Computed values

Formula  System  Method  Remark  Defect charge q for the Fermi level at that of the electrode [e]  ΔN_Bader of the electrode due to the defect (positive for electrons gained)  d(Cl–Hf), shortest bond of the Cl atom [angstrom]  q_B(Cl), the net Bader charge [e]
Cl_O in the TiN(001)/m-HfO2(010)/TiN(001) stack with 7.5 excess O per nm²  in monoclinic HfO2, 9.6 Å from the outermost electrode layer at interface 1, site with 3 Hf nearest neighbours, areal density 9.4×10¹³ cm⁻²  DFT-HSE06  one site in one model  1  0.37  2.39  -0.69